Compound; Case; Functional; Remark; Cu 2p3/2 BE (vs. E_F, one-point calibration to experiment) [eV]; Cu 2p3/2 BE shift from the substrate signal [eV]; Initial-state term of ΔE_B(Cu 2p3/2) relative to the substrate line [eV]; Cu 2p3/2 core-level shift from the substrate line (final-state part only) [eV]
bare Cu(110); "surface Cu atom (bonded to 7 Cu, and to C of the adsorbate; 0.1 Å above the adsorbate-free surface's top heavy atom; Cu-Cu 2.48 to 2.53 Å, Cu-adsorbate C 1.82 Å) beside the adsorbed product of the step CoCp(CO)2 → Co(C5H5)(CO)* + CO*, coverage 0.93 per nm²"; r2SCAN ΔSCF on r2SCAN+rVV10 geometries; "its lab check passed, but had no case like this; the product may have lower forms"; 933.35; 0.54; 0.78; -0.24